{"formula": "bare TiN(100)", "case": "ordered monolayer of the thiol C18H38S (R-SH → RS* + ½ H2, R = octadecyl), 3.74 molecules per nm², 1 per cell", "xc": "rev-vdW-DF2", "number of gauche bonds in the tails [per cell]": 0, "mean number of bonds to the surface [per molecule]": 1, "bond length from the molecule's S to the surface's Ti [Å]": 2.39}